DFT results

[hybrid DFT (HSE06)] Pt7PdGe2Si6 [Pm], neutral Ge vacancy (next to 6 Pt and 2 Si), 32-atom cell, from the pure elements (remark: doubtful: it includes the strain energy of another functional's geometry): formation energy = 0.82 eV
[DFT (r2SCAN)] SrMg4Ge3 [P4/mmm], neutral vacant Mg site, 32 atoms per supercell, pure elements as reference: formation energy = 1.19 eV
[hybrid DFT (HSE06)] HfTi4NbN6 [P3m1], neutral Hf-on-Ti antisite (site 1 of 4), 48-atom cell, from the pure elements (remark: doubtful: it includes the strain energy of another functional's geometry): formation energy = 0.21 eV
[DFT (PBEsol)] HfZr3N [Pm-3m], neutral vacant Zr site, 40 atoms per supercell, pure elements as reference (remark: doubtful): formation energy = 4.02 eV
[DFT (r2SCAN)] MnPd5 [Amm2], neutral vacant Pd site (site 3 of 3), supercell of 36 atoms, under palladium-rich conditions (remark: doubtful: it includes the strain energy of another functional's geometry): formation energy = 1.18 eV
[DFT (r2SCAN)] Rb3CoH6 [Fm-3m], neutral Co vacancy, 40-atom cell, from the pure elements (remark: doubtful: it includes the strain energy of another functional's geometry): formation energy = 4.13 eV
[DFT (PBEsol)] CdAl2SnO6 [R3], neutral vacant Sn site, 40 atoms per supercell, pure elements as reference: formation energy = 10.02 eV
[AM05] ZnGaNO [Pmc21], neutral Zn-on-Ga antisite defect, 32 atoms per supercell, pure elements as reference (remark: doubtful: it includes the strain energy of another functional's geometry): formation energy = 2.49 eV
[DFT (r2SCAN)] SrCoSi [P4/nmm], neutral vacant Co site, 24 atoms per supercell, pure elements as reference: formation energy = 1.41 eV
[r2SCAN+rVV10] Ru3Co5Si8 [R3], neutral vacant Co site (next to 7 Si), 32 atoms per supercell, pure elements as reference (remark: doubtful: it includes the strain energy of another functional's geometry): formation energy = 1.17 eV
[hybrid DFT (HSE06)] AuAl [P4/nmm], neutral vacant Al site, supercell of 32 atoms, under aluminum-rich conditions (remark: doubtful: it includes the strain energy of another functional's geometry): formation energy = 0.53 eV
[N12] Ru3Co3Ge2Si4 [Amm2], neutral Co-on-Ge antisite defect, 36 atoms per supercell, pure elements as reference (remark: doubtful: it includes the strain energy of another functional's geometry): formation energy = 0.25 eV
[rVV10] NbS2F2 [P-1], neutral vacant Nb site, 30 atoms per supercell, pure elements as reference: formation energy = 5.24 eV
[DFT (r2SCAN)] Hf6C3N2O [P-1], neutral vacant N site, 36 atoms per supercell, pure elements as reference (remark: doubtful): formation energy = 3.59 eV
[DFT (PBEsol)] ordered Ga0.8Al0.2P0.6As0.4 [Cm], neutral vacant Ga site (site 4 of 4), 30 atoms per supercell, pure elements as reference: formation energy = 4.12 eV
[SevenNet-0 (machine-learned potential)] Ir3Rh2 [I4/mmm], neutral vacant Ir site (next to 8 Ir and 4 Rh), supercell of 25 atoms, under rhodium-rich conditions: formation energy = 1.49 eV